{"compound": "bare Mo(110) slab", "system": "surface Mo atom (bonded to 10 Mo, and to 2 C and N of the adsorbate; 0.1 Å below the adsorbate-free surface's top heavy atom) beside intact adsorbed benzotriazole, coverage 0.89 per nm²", "method": "r2SCAN on r2SCAN+rVV10 geometries", "initial-state Bader charge of Mo (no core hole) [e]": 0.30, "q_Bader(Mo) with the core hole (hole charge included) [e]": -0.15}